Calculated properties

1. CuC4N2H4Cl2, neutral carbon on the nitrogen site in a sheet, 26-atom supercell, referenced to the pure elements: WC (remark: doubtful: it includes the strain energy of another functional's geometry) E_f 0.9 eV
2. HfPd2In [P4/mmm], neutral Hf vacancy, 32-atom cell, from the pure elements: PBEsol E_f 2.7 eV
3. CaLaPd2As2 [P-3m1], neutral palladium vacancy defect, 24-atom supercell, referenced to the pure elements: HSE06 (remark: doubtful: it includes the strain energy of another functional's geometry) E_f 1.5 eV
4. Pt5InBi [P4/mmm], neutral Pt-on-Bi antisite, 28-atom cell, from the pure elements: HSE06 (remark: doubtful: it includes the strain energy of another functional's geometry) E_f 1.9 eV
5. HfZrCS [R3m], neutral carbon vacancy defect, 28-atom supercell, referenced to the pure elements: PET-MAD-S 1.6 (machine-learned potential) E_f 2.8 eV
6. RbCuC2 [P42/mmc], neutral Rb interstitial, 32-atom cell, from the pure elements: HSE06 (remark: doubtful: it includes the strain energy of another functional's geometry) E_f 1.0 eV
7. InAl2AsSb2 [P1], neutral interstitial oxygen, 48-atom supercell, referenced to the pure elements: MACE-MPA-0 (machine-learned potential) E_f -2.7 eV
8. ZrTi3N [Pm-3m], neutral titanium vacancy defect, 40-atom supercell, referenced to the pure elements: LDA (remark: doubtful: it includes the strain energy of another functional's geometry) E_f 3.9 eV
9. MgSn3Zn2O6 [Cm], neutral tin vacancy defect (site 3 of 3), 24-atom supercell, referenced to the pure elements: r2SCAN+D3(BJ) E_f 4.6 eV
10. Ni6GaAl5 [Cmmm], neutral aluminum vacancy defect (site 2 of 3), 36-atom supercell, referenced to the pure elements: r²SCAN E_f 2.6 eV
11. ZnGa2SnN4 [I-4], neutral zinc on the tin site, 40-atom supercell, referenced to the pure elements: PBEsol E_f 2.7 eV
12. Cd3Hg3S4Te2 [P3m1], neutral sulfur vacancy defect (site 1 of 4), 48-atom supercell, referenced to the pure elements: HSE06 E_f 3.1 eV
13. InGa3P2As2 [R3m], neutral gallium on the phosphorus site (site 3 of 4), 48-atom supercell, referenced to the pure elements: BLYP (remark: doubtful: it includes the strain energy of another functional's geometry) E_f 2.2 eV
14. MgZn3Se3Te [Amm2], neutral magnesium vacancy defect, 32-atom supercell, referenced to the pure elements: BEEF-vdW (remark: doubtful: it includes the strain energy of another functional's geometry) E_f 4.0 eV
15. BeCdSSe [P3m1], neutral cadmium vacancy defect, 36-atom supercell, referenced to the pure elements: r²SCAN E_f 1.9 eV
16. MnCu2TeO6 [R3], neutral Mn-on-Te antisite, 40-atom cell, from the pure elements: PBEsol (remark: doubtful) E_f -2.0 eV
17. SrPt2Cd4 [P4_2/mnm], neutral strontium vacancy defect, 28-atom supercell, referenced to the pure elements: PBEsol E_f 3.8 eV
18. In3Ga5P5As3 [Pmm2], neutral indium vacancy defect (next to 2 As and 2 P), 32-atom supercell, referenced to the pure elements: r²SCAN E_f 2.7 eV
19. Sr2MnWO6 [P2_1/c], neutral strontium vacancy defect, 40-atom supercell, referenced to the pure elements: PBEsol (remark: not the ground state) E_f 4.4 eV
20. Nb5Ir7 [Pmm2], neutral niobium vacancy defect (site 3 of 3), 24-atom supercell, Ir-rich conditions: r2SCAN+SOC (remark: doubtful: it includes the strain energy of another functional's geometry) E_f 1.9 eV
21. CsRbIn2O2 [Cm], neutral indium vacancy defect (site 2 of 2), 36-atom supercell, referenced to the pure elements: r²SCAN E_f 1.6 eV
22. Tl2Cr2PbO8 [R-3m], neutral oxygen vacancy defect (site 1 of 2), 26-atom supercell, referenced to the pure elements: r²SCAN (remark: doubtful) E_f 3.8 eV
23. Pt2S2SeTe [Cm], neutral sulfur vacancy defect (site 2 of 4), 36-atom supercell, referenced to the pure elements: vdW-DF2 (remark: doubtful: it includes the strain energy of another functional's geometry) E_f 1.0 eV
24. InGa3P4 [P-4m2], neutral P-on-In antisite, 32-atom cell, from the pure elements: PET-MAD-S 1.6 (machine-learned potential) E_f 2.2 eV